First-principles data

Calculations on AlAsIn3N3 (#156) (lattice fixed to that of In3AlN3P) with HSE06 yield a calculated Eg of 0.0 eV.
With r2SCAN+rVV10, we obtain for Mo5Pt3Ni2 intermetallic (#8) (at 10 GPa) a DOS within ~0.2 eV of EF of 0.782 states/eV per atom.
Calculations on ZrAu2Al intermetallic (#194) with r2SCAN yield an a of 4.421 Å, a c-axis lattice parameter of 8.728 Å, a theoretical density of 11.51 g cm⁻³, an average nearest-neighbor distance of 2.730 Å, a shortest bond length from Zr to its first coordination sphere of 2.914 Å and a largest Zr–ligand distance in the first coordination shell of 2.959 Å.
With BLYP, we obtain for W2FePt9 intermetallic (#123) (remark: doubtful: it includes the strain energy of another functional's geometry) a ΔEf of -0.1 eV/atom.
With PET-MAD-S 1.6 (machine-learned potential), we obtain for Fr4HgP2 (francium mercury phosphide) (#166) a mean atomic volume of 45 Å^3/atom.
Calculations on CaLaAlSn intermetallic (#38) with r2SCAN+SOC yield a ΔEf of -0.6 eV/atom.
Calculations on Cu2S4SiSr (#112) (at 4.5 GPa) with HSE06 yield an a of 5.332 Å, a c-axis lattice parameter of 11.37 Å, a theoretical density of 3.812 g cm⁻³, an average nearest-neighbor distance of 2.253 Å, a shortest bond length from Sr to its first coordination sphere of 2.745 Å and a largest Sr–ligand distance in the first coordination shell of 2.745 Å. When Cu2S4SiSr (trigonal) at ambient pressure is measured, the density is 3.825 g/cm³ (from X-ray cell).
Calculations on Mo2TaNbAs6 (Cm) (at 12 GPa) with r2SCAN+D3(BJ)+SOC yield a calculated Eg of 0.0 eV.
With MS1, we obtain for In5N2Sb3 (#44) (ε_[010] = +0.8%, uniaxial) a DOS within ~0.2 eV of EF of 0.250 states/eV per atom.
With optB88-vdW, we obtain for Ir (iridium) a DOS within ~0.2 eV of EF of 0.983 states/eV per atom and an average vF of 7.517 10⁵ m/s.
Calculations on Ni3Pd3Sn2 intermetallic (#11) (sheared by +3% between the [001] and [010] axes) with vdW-DF2 yield a DOS within ~0.4 eV of EF of 0.671 states/eV per atom.
With PBEsol+DMFT, we obtain for Co3Sn4 intermetallic (#166) a highest long-lived on-site d-electron moment in the paramagnetic (PM) phase of 0.462 μ_B, an instantaneous d-shell moment (maximum over sites) of 1.380 μ_B and a quasiparticle mass renormalization of 1.550.
Calculations on Zr6CuP2 (zirconium copper phosphide) (#189) with PBEsol yield a ΔEf of -0.8 eV/atom.
With OFR2, we obtain for CH4N2Se (#62) (lattice fixed to that of CH4N2S) (remark: doubtful) a directional harmonic mean hole mass ⟨1/mh*⟩⁻¹ of 1.097 m_e.
With PBEsol+D3, we obtain for C7H9NO2S (#1) (remark: doubtful) a directional harmonic mean hole mass ⟨1/mh*⟩⁻¹ of 4.325 m_e.
Calculations on a sheet of SnS2 with rev-vdW-DF2 (remark: without LO-TO splitting) yield a highest phonon wavenumber at q = 0 (without LO–TO splitting) of 358 1/cm.
Calculations on TiPtPb intermetallic (#216) (lattice fixed to that of HfPtPb) with PBEsol yield a calculated Eg of 0.7 eV.
Calculations on Cd2Hg2S3Te (#99) with SCAN yield a DOS within ~0.2 eV of EF of 0.157 states/eV per atom.
With PET-OMat-S (machine-learned potential), we obtain for Cu2GeHgS2Te2 (#5) a ΔEf of -0.2 eV/atom.
Calculations on SnGe (tin germanide) (#12) (biaxially strained by +1.6% in the (001) plane) with PBEsol yield a mean atomic volume of 29 Å^3/atom.
Calculations on S2Se2Te2Zr3 (#156) (ordering with P3m1 symmetry, 26% of pairs unlike) with rev-vdW-DF2 yield a ΔEf of -1.2 eV/atom.
With rev-vdW-DF2, we obtain for V5Te2 (vanadium telluride) (#139) (lattice fixed to that of Ta5Te2) a DOS within ~0.2 eV of EF of 1.139 states/eV per atom.
With PET-OMAD-S (machine-learned potential), we obtain for ZrPdSn intermetallic (#62) a bulk modulus B0 of 122 GPa.
Calculations on Zr4RuCo (I422) with PET-OMat-S (machine-learned potential) yield an elastic stiffness coefficient c44 of 17.18 GPa, a Poisson's ratio (Voigt–Reuss–Hill average) of 0.427, a polycrystalline P-wave velocity of 4.361 km s⁻¹, a transverse wave speed cT in a polycrystalline solid of 1.555 km s⁻¹ and a Debye characteristic temperature from elastic data of 195.7 K.